Simulation summary

crystal	space group	case	theory	remark	result	experimental value
ordered CdS₀.₆Te₀.₄	No. 119	uniaxial strain ∥ [001]: -2.25%	HSE	-	unit-cell parameter a 4.413 Å; unit-cell edge length c 29.75 Å; crystal density 5.237 g/cc; average distance from each atom to its closest neighbor 2.643 Å; shortest bond length from S to its first coordination sphere 2.570 Å; longest center-to-vertex distance in the S coordination polyhedron 2.584 Å	-
Ba₃Ca₃Sr₂Ta₄O₁₈	No. 174	-	r²SCAN	-	frequency of the highest optical mode at Γ in the computed cell 833.3 cm⁻¹	-
TiNi2Al	P63/mmc	-	WC	-	theoretical energy gap 0.00 eV	TiNi2Al (Heusler, Fm-3m): band gap 0 eV (a metal, no gap)
TaAg₂Ga₃	No. 99	constrained to the TaAg₂Al₃ lattice	HSE	without LO-TO splitting	ω_max(Γ) 210 cm⁻¹	-
Cu3Sc3SiSe8	P-4	-2.4% biaxial strain in the (001) plane	PET-OMAD-S (machine-learned potential)	-	softest optical mode frequency at q = 0 (negative if unstable) 11.67 cm⁻¹	-
YPt₂Ag	No. 139	-	r²SCAN	-	formation energy -0.83 eV atom⁻¹	-
Tl₄Cu₃AgS₄	No. 121	-	SCAN+rVV10	-	conduction-band effective mass 0.30 m0	-
K₂NaInBr₄	No. 10	-	GGA-PBEsol	doubtful	hole effective mass (harmonic mean over directions) 1.101 m0	-